{"formula": "3R-Nb2CS2", "case": "nanosheet, 2 layers", "xc": "optB88-vdW", "work function [eV]": 5.76}
{"formula": "tetragonal CoMnLi2As2", "sg": "P-4m2", "xc": "GGA-PBE", "remark": "doubtful", "lattice constant a [Å]": 3.808, "lattice constant c [Å]": 6.225}
{"formula": "(010) orthorhombic AlGa2P2As surface", "sg": "Imm2", "case": "7.8 Å film", "xc": "GGA-PBEsol", "theoretical band gap [eV]": 1.04}
{"formula": "orthorhombic Ru2TiWO8", "sg": "Cmm2", "xc": "LDA", "density of states within about 0.4 eV of the Fermi level [states/eV per atom]": 0.376}